* surface reaction HCHO_ads → CH2_ads + O_ads on Mo(110) with 2.9 × 10¹⁴ cm⁻² of preadsorbed (CH3)3CN, cell cross-section 1.75 nm^2: rev-vdW-DF2 (remark: this method missed its lab check on clean surfaces' barriers; any barrier to entering the layer is left out) saddle-point energy with respect to the gaseous reactant -1.72 eV